First-principles data

At the DD-PBE0 on HSE06 geometries level, the Sc-Si pair (Sc$_{\mathrm{Hf}}$–Si$_{\mathrm{Hf}}$) in hafnium oxide (Pca2$_{1}$) (charge -2, spin 1/2, about C1 symmetry, nucleus: O with 3 Hf at 2.08 to 2.14 Å, 2.65 Å from the atom with the most spin) (remark: the electron may be partly the host's own) shows an isotropic ¹⁷O hyperfine coupling a of -45.5 MHz, an axial ¹⁷O hyperfine coupling b (A∥ = a + 2b) of -4.65 MHz, a quadrupole coupling eQVzz/h of ¹⁷O of -1.32 MHz and a net spin on the atom (in its Voronoi cell) of 0.050 electrons.